With r²SCAN, we obtain for an O atom (bonded to 3 In and 1 Ga at 1.91 to 2.34 Å) in amorphous In-Ga oxide (In:Ga = 3:1) (defect-free, quenched sample 2) (remark: such values missed their lab check; a learned potential made the glass) a quadrupole coupling C_Q of ¹⁷O of 2.44 MHz and a field-gradient asymmetry η of 0.54.
Calculations on an O atom (bonded to 3 In; to 4 In without the defect; 3.77 Å from the defect) at an O vacancy holding one H (charge -1; as H on metal; the missing O was bonded to 3 In and 1 Ga; nearest metals In at 1.8 Å, In at 2.4 Å, Ga at 2.6 Å, In at 3.5 Å and In at 3.6 Å) in non-crystalline In–Ga–Zn oxide with [In]:[Ga]:[Zn] = 2:1:1 with r²SCAN (remark: such values missed their lab check; a learned potential made the glass; it may ionize in a larger cell; metals trap two of the electrons, and in HSE06 such forms are almost never as stable as charge +1; includes a lasting rearrangement of the glass) yield a quadrupole coupling C_Q of ¹⁷O of 3.36 MHz and a field-gradient asymmetry η of 0.69.
Calculations on an O atom (bonded to 2 In and 1 Zn; 2.78 Å from the defect) at an O vacancy holding two H (charge 0; as two H on metals; the missing O was bonded to 2 In, 1 Ga and 1 Zn; nearest metals Zn at 2.0 Å, Ga at 2.4 Å, In at 2.5 Å, In at 2.5 Å and Ga at 3.3 Å) in underdense amorphous InGaZnO4 of density 4.75 g/cm³ with LAK on r²SCAN geometries (remark: such values missed their lab check; a learned potential made the glass) yield a quadrupole coupling C_Q of ¹⁷O of 4.70 MHz.
Calculations on an O atom (bonded to 2 Ga and 2 Zn; 2.68 Å from the defect) at an O vacancy holding two H (charge +2; as one H on metal and a hydroxyl; the missing O was bonded to 1 In, 1 Ga and 2 Zn; nearest metals Ga at 1.9 Å, Zn at 2.0 Å, Zn at 2.2 Å, In at 3.1 Å and Ga at 3.5 Å) in non-crystalline In–Ga–Zn oxide with [In]:[Ga]:[Zn] = 1:3:6 with HSE06 on r²SCAN geometries (remark: such values missed their lab check; a learned potential made the glass) yield a quadrupole coupling C_Q of ¹⁷O of -3.32 MHz.
Calculations on an O atom (bonded to 2 In and 2 Zn at 1.99 to 2.17 Å) in non-crystalline In–Ga–Zn oxide with [In]:[Ga]:[Zn] = 5:1:3 (sample 1, generated by quenching, no defect introduced) with r²SCAN (remark: such values missed their lab check; a learned potential made the glass) yield a quadrupole coupling C_Q of ¹⁷O of -4.07 MHz and a field-gradient asymmetry η of 0.75.
With r²SCAN, we obtain for an O atom (bonded to 1 In and 2 Ga; 2.96 Å from the defect) at an O vacancy holding two H (charge +2; as one H on metal and a hydroxyl; the missing O was bonded to 1 In, 1 Ga and 2 Zn; nearest metals Ga at 1.7 Å, Zn at 2.1 Å, Zn at 2.3 Å, In at 2.8 Å and Ga at 3.5 Å) in non-crystalline In–Ga–Zn oxide with [In]:[Ga]:[Zn] = 1:3:2 (remark: such values missed their lab check; a learned potential made the glass) a quadrupole coupling C_Q of ¹⁷O of 5.38 MHz and a field-gradient asymmetry η of 0.50.
With r²SCAN, we obtain for an O atom (bonded to 1 In, 1 Ga and 2 Zn; 3.16 Å from the defect) at interstitial H (charge +1; as a hydroxyl; nearest metals In at 2.5 Å, In at 2.7 Å, In at 2.7 Å, In at 2.9 Å and Ga at 2.9 Å) in non-crystalline In–Ga–Zn oxide with [In]:[Ga]:[Zn] = 3:2:1 (remark: such values missed their lab check; a learned potential made the glass) a quadrupole coupling C_Q of ¹⁷O of -2.48 MHz and a field-gradient asymmetry η of 0.52.
Calculations on an O atom (bonded to 1 In, 1 Ga and 2 Zn; 3.10 Å from the defect) at an O vacancy holding one H (charge -1; as H on metal; the missing O was bonded to 1 Ga and 2 Zn; nearest metals Zn at 1.6 Å, Zn at 1.9 Å, Ga at 2.0 Å, Zn at 2.9 Å and Ga at 3.3 Å) in non-crystalline In–Ga–Zn oxide with [In]:[Ga]:[Zn] = 1:1:2 with r²SCAN (remark: such values missed their lab check; a learned potential made the glass; it may ionize in a larger cell; metals trap two of the electrons, and in HSE06 such forms are almost never as stable as charge +1) yield a quadrupole coupling C_Q of ¹⁷O of 3.17 MHz and a field-gradient asymmetry η of 0.73.
With r²SCAN, we obtain for an O atom (bonded to 1 In and 2 Ga; 3.95 Å from the defect) at an O vacancy holding two H (charge +2; as one H on metal and a hydroxyl; the missing O was bonded to 2 In, 1 Ga and 1 Zn; nearest metals Zn at 2.0 Å, Ga at 2.1 Å, In at 2.5 Å, In at 2.9 Å and Ga at 3.2 Å) in non-crystalline In–Ga–Zn oxide with [In]:[Ga]:[Zn] = 1:2:1 (remark: such values missed their lab check; a learned potential made the glass) a quadrupole coupling C_Q of ¹⁷O of 4.84 MHz and a field-gradient asymmetry η of 0.40.
Calculations on an O atom (bonded to 2 In, 1 Ga and 1 Zn; 3.23 Å from the defect) at interstitial H (charge -1; as a hydroxyl; nearest metals In at 2.5 Å, In at 2.7 Å, Ga at 2.8 Å, In at 2.8 Å and In at 2.9 Å) in non-crystalline In–Ga–Zn oxide with [In]:[Ga]:[Zn] = 2:2:1 with HSE06 on r²SCAN geometries (remark: such values missed their lab check; a learned potential made the glass; metals trap two of the electrons, and in HSE06 such forms are almost never as stable as charge +1) yield a quadrupole coupling C_Q of ¹⁷O of 2.58 MHz.
With r²SCAN, we obtain for an O atom (bonded to 4 In at 2.12 to 2.24 Å) in non-crystalline In–Ga–Zn oxide with [In]:[Ga]:[Zn] = 4:1:1 (sample 3, generated by quenching, no defect introduced) (remark: such values missed their lab check; a learned potential made the glass) a quadrupole coupling C_Q of ¹⁷O of 1.72 MHz and a field-gradient asymmetry η of 0.84.
With r²SCAN, we obtain for an O atom (bonded to 4 In; 2.73 Å from the defect) at an O vacancy holding two H (charge +2; as one H on metal and a hydroxyl; the missing O was bonded to 1 In and 2 Zn; nearest metals Zn at 1.9 Å, In at 2.2 Å, Zn at 2.4 Å, In at 3.1 Å and Zn at 3.6 Å) in non-crystalline In–Ga–Zn oxide with [In]:[Ga]:[Zn] = 2:1:3 (remark: such values missed their lab check; a learned potential made the glass) a quadrupole coupling C_Q of ¹⁷O of -2.59 MHz and a field-gradient asymmetry η of 0.23.
With r²SCAN, we obtain for an O atom (bonded to 1 In and 3 Zn; 3.25 Å from the defect) at interstitial H (charge -1; as a hydroxyl; nearest metals Ga at 2.3 Å, In at 2.7 Å, In at 2.7 Å, Zn at 3.1 Å and In at 3.2 Å) in amorphous In-Ga-Zn oxide (In:Ga:Zn = 3:1:2) (remark: such values missed their lab check; a learned potential made the glass; metals trap two of the electrons, and in HSE06 such forms are almost never as stable as charge +1; includes a lasting rearrangement of the glass) a quadrupole coupling C_Q of ¹⁷O of 2.69 MHz and a field-gradient asymmetry η of 0.31.
Calculations on an O atom (bonded to 1 In, 2 Ga and 1 Zn at 1.90 to 2.51 Å) in non-crystalline In–Ga–Zn oxide with [In]:[Ga]:[Zn] = 4:2:3 (sample 2, generated by quenching, no defect introduced) with LAK on r²SCAN geometries (remark: such values missed their lab check; a learned potential made the glass) yield a quadrupole coupling C_Q of ¹⁷O of 2.10 MHz.
With r²SCAN, we obtain for an O atom (bonded to 2 In and 1 Zn; to 3 In and 1 Zn without the defect; 3.85 Å from the defect) at an O vacancy holding two H (charge 0; as two H on metals; the missing O was bonded to 2 In and 1 Zn; nearest metals Zn at 1.9 Å, In at 2.0 Å, In at 2.1 Å, In at 3.1 Å and In at 3.4 Å) in amorphous indium-zinc oxide (1:1 In:Zn) (remark: such values missed their lab check; a learned potential made the glass; includes a lasting rearrangement of the glass) a quadrupole coupling C_Q of ¹⁷O of -3.37 MHz and a field-gradient asymmetry η of 0.87.
Calculations on an O atom (bonded to 2 In and 2 Zn; 2.64 Å from the defect) at an O vacancy (charge +2; the missing O was bonded to 3 In; nearest metals In at 2.2 Å, In at 2.9 Å, In at 3.0 Å, Zn at 3.1 Å and Ga at 3.6 Å) in amorphous In-Ga-Zn oxide (In:Ga:Zn = 2:1:2) with r²SCAN (remark: such values missed their lab check; a learned potential made the glass) yield a quadrupole coupling C_Q of ¹⁷O of 3.03 MHz and a field-gradient asymmetry η of 0.60.
Calculations on an O atom (bonded to 3 In and 1 Zn; 2.59 Å from the defect) at an O vacancy holding two H (charge 0; as two H on metals; the missing O was bonded to 2 In and 2 Zn; nearest metals Zn at 1.9 Å, In at 2.2 Å, Zn at 2.5 Å, In at 2.5 Å and Zn at 3.0 Å) in non-crystalline In–Ga–Zn oxide with [In]:[Ga]:[Zn] = 3:1:1 with LAK on r²SCAN geometries (remark: such values missed their lab check; a learned potential made the glass) yield a quadrupole coupling C_Q of ¹⁷O of -2.13 MHz.
With r²SCAN, we obtain for an O atom (bonded to 3 In and 1 Ga; 2.75 Å from the defect) at an O vacancy holding one H (charge +1; as H on metal; the missing O was bonded to 2 In, 1 Ga and 1 Zn; nearest metals In at 2.1 Å, Zn at 2.2 Å, In at 2.2 Å, Ga at 2.4 Å and In at 3.6 Å) in amorphous In-Ga-Zn oxide (In:Ga:Zn = 10:1:1) (remark: such values missed their lab check; a learned potential made the glass) a quadrupole coupling C_Q of ¹⁷O of 2.78 MHz and a field-gradient asymmetry η of 0.88.
With r²SCAN, we obtain for an O atom (bonded to 2 In and 2 Zn; 3.94 Å from the defect) at interstitial H (charge +1; as a hydroxyl; nearest metals Zn at 2.6 Å, Zn at 2.6 Å, In at 2.6 Å, Zn at 2.8 Å and Zn at 2.8 Å) in non-crystalline In–Ga–Zn oxide with [In]:[Ga]:[Zn] = 5:1:6 (remark: such values missed their lab check; a learned potential made the glass; includes a lasting rearrangement of the glass) a quadrupole coupling C_Q of ¹⁷O of -1.98 MHz and a field-gradient asymmetry η of 0.31.